First-principles data

| crystal | case | method | remark | result |
|---|---|---|---|---|
| distorted form of the adsorbate-free c-TaN(100) surface | surface Ta atom (bonded to 5 N, and to Br of the adsorbate; 0.5 Å below the adsorbate-free surface's top heavy atom; one of 2 alike) beside reacted Br2 (split into 2 × Br (on Ta)), coverage 0.65 × 10¹⁴ cm⁻² | PBEsol ΔSCF on r2SCAN+rVV10 geometries | its lab check passed, but had no case like this; the thin slab distorts; the surface is metastable, as it has a lower form; the slab is probably too thin, so it may be 0.4 eV off; other products may be lower | Ta 4f7/2 core-level shift with respect to the substrate line -0.09 eV |
| bare (010) face of beta-Ga2O3 | Ta atom (in Cl4Ta; bonded to 4 Cl, and to 2 O of the surface) of reacted TaCl5 (split into Cl4Ta (on Ga and O) and Cl (on Ga)), coverage 0.73 × 10¹⁴ cm⁻² | PBEsol ΔSCF on r2SCAN+rVV10 geometries | not checked against measurements; the surface is metastable, as it has a lower form; other products may be lower; less sure, as electrons probably drifted into a level that the hole pulls down; less sure for a transition metal in a compound | tantalum 4f7/2 core-electron binding energy shift (ΔCEBE) from Ta bonded to 5 Cl in gaseous TaCl5 -1.41 eV |
| gaseous tantalum pentafluoride (TaF5) | Ta atom (bonded to 5 F), isolated, in vacuum | all-electron r2SCAN ΔSCF on r2SCAN+rVV10 geometries | its lab check passed, but lacked some of these elements; less sure for a transition metal in a compound | tantalum 4f7/2 core-electron binding energy shift (ΔCEBE) from Ta bonded to 5 Cl in gaseous TaCl5 1.85 eV |
| bare AlN(10-10) | Ta atom (in C8H24N4Ta; bonded to 4 N, and to N of the surface) of reacted Ta(NMe2)5 (split into C8H24N4Ta (on Al and N) and C2H6N (on Al)), coverage 0.59 per nm² | r2SCAN ΔSCF on r2SCAN+rVV10 geometries | not checked against measurements; other products may be lower; less sure, as electrons probably drifted into a level that the hole pulls down; less sure for a transition metal in a compound | core-level Ta 4f7/2 binding-energy shift relative to Ta bonded to 5 N in gaseous Ta(NMe2)5 1.64 eV; final-state (screening) part of the Ta 4f7/2 shift (relative to Ta bonded to 5 N in gaseous Ta(NMe2)5) -1.11 eV |